DFT results

| compound | space group | system | functional | volume [Å³/atom] |
|---|---|---|---|---|
| Co<sub>2</sub>Ge<sub>2</sub>Si | P-3m1 | - | WC | 13 |
| W-Co-Al compound WCo<sub>3</sub>Al<sub>2</sub> | P4/mmm | - | AM05 | 12 |
| Pb2HgSnSe4 | P2/m | - | PET-OMAD-S (machine-learned potential) | 26 |
| zirconium titanium telluride Zr<sub>3</sub>Ti<sub>3</sub>Te<sub>4</sub> | Amm2 | uniaxial strain ε = -1% along [100] | LDA | 22 |